Simulation summary

Within r²SCAN, ordered MgSe0.5Te0.5 [R-3m] is found to have a theoretical maximum gap around the Fermi energy of 1.069 eV and a theoretical E_LUMO − E_HOMO of 1.069 eV. Measurements on undoped Si3N4 (c (cubic), Fd-3m) find a band gap of 4.8 eV. Rh at the Si position (Rh_Si) (4-fold site) in gamma-silicon nitride [Fd-3m] (x_Rh = 4.17%) was studied in HSE06, where its theoretical maximum gap around the Fermi energy equals 1.927 eV, its theoretical E_LUMO − E_HOMO equals 0.000 eV, its cell spin magnetic moment equals 1 Bohr magnetons and its maximum site-projected spin moment equals 0.521 Bohr magnetons.